First-principles data

r2SCAN+rVV10 shifted to the HSE06 gap gives Cs2Te5 in Cmcm an a-axis refractive index at 589 nm of 4.44, a n (E ∥ b, λ = 589 nm) of 2.38 and a n_c(589 nm) of 4.54. r²SCAN predicts that La2Pd6Sn in P-3m1 has a reflectance (λ = 450 nm) of 49 %, a reflectance (λ = 550 nm) of 50 %, a reflectance (λ = 633 nm) of 54 % and a reflectance (λ = 650 nm) of 53 %. r2SCAN+rVV10 gives C15H7NO3S in P-1 a C 2p orbital occupancy per atom of 2.7, a centre of gravity of the occupied C 2p states with respect to the top of the valence band of -5.02 eV, a H 1s orbital occupancy per atom of 0.7, a centre of gravity of the occupied H 1s states with respect to the top of the valence band of -6.39 eV, an O 2p orbital occupancy per atom of 4.4 and a centre of gravity of the occupied O 2p states with respect to the top of the valence band of -3.73 eV. r2SCAN+rVV10 predicts that Rb7H5Se in Cmcm has a Rb 4p orbital occupancy per atom of 6.0, a centre of gravity of the occupied Rb 4p states with respect to the top of the valence band of -11.31 eV, a H 1s orbital occupancy per atom of 1.6, a centre of gravity of the occupied H 1s states with respect to the top of the valence band of -1.28 eV, a Se 4p orbital occupancy per atom of 5.4 and a centre of gravity of the occupied Se 4p states with respect to the top of the valence band of -0.64 eV. r²SCAN predicts that ScPt2B in P6222 has an interband contribution to ε_2 at 0.5 eV of 31, an interband contribution to ε_2 at 0.75 eV of 30, an interband contribution to ε_2 at 1 eV of 39, an interband contribution to ε_2 at 1.25 eV of 29, an interband contribution to ε_2 at 1.5 eV of 20 and an interband contribution to ε_2 at 2 eV of 22. r2SCAN shifted to the HSE06 gap + spin-orbit coupling predicts that BaPa2N4 in Fd-3m has a refractive index in the long-wavelength limit of 2.53, an ε_∞ of 6.40, a n(589 nm) of 2.68, a reciprocal dispersive power of 12, a direct optical absorption onset E_onset at 1 μm⁻¹ of 3.28 eV and a calculated absorption onset energy minus bandgap of 0.18 eV. r²SCAN gives ScNiPb in P-62m a minimum Ni–Pb interatomic distance of 2.69 angstrom and a minimum Sc–Ni interatomic distance of 2.88 angstrom. r²SCAN predicts that Pd14PtAl in Amm2 has a volume magnetization μ_0M of 0.20 T and a degree of spin polarisation at the Fermi energy of -53 %. r²SCAN predicts that Y4PtCu3 in Pmm2 has a plasma frequency ω_p of 3.71 eV, an rms band velocity at the Fermi level of 4.07 ×10⁵ m/s, a resistivity–mean free path product (ρλ) of 15.5 ×10⁻¹⁶ Ω m², an ω_p,min of 2.68 eV, an ω_p,max of 4.19 eV and a product of bulk resistivity and mean free path (ρ_0λ) along the optimal axis of 12.0 ×10⁻¹⁶ Ω m². r²SCAN gives Hf2FeAg in P4/mmm a maximum local spin magnetic moment μ_spin within a sphere of 1.71 μ_B. r²SCAN predicts that La3Ni7Cu2 in R-3m has an optical absorption per unit volume of a small spherical particle in water between 400 and 700 nm of 14 μm²/μm³ and an optical absorption per unit volume of a small spherical particle in water between 700 and 1350 nm of 3.9 μm²/μm³. r2SCAN+U gives SrCo2(AsO4)2 in R-3 a minimum As–O interatomic distance of 1.66 angstrom, a minimum Co–O interatomic distance of 2.07 angstrom and a minimum Sr–O interatomic distance of 2.90 angstrom. r²SCAN gives Li7TaO6 in R3 a ⟨V_Bader⟩(Li) of 2.9 Å^3, a ⟨V_Bader⟩(Ta) of 9.0 Å^3 and a ⟨V_Bader⟩(O) of 16.4 Å^3. r²SCAN gives AcPaMoO6 in Pc a m(Pa) of 0.11 μ_B and a m(Mo) of 0.98 μ_B. r²SCAN gives Li4CuAl3O8 in R-3m a ΔE_f of -2.54 eV per atom. r2SCAN+U predicts that FeV3(PO4)6 in R3 has an atomic volume of 12.6 A^3/atom.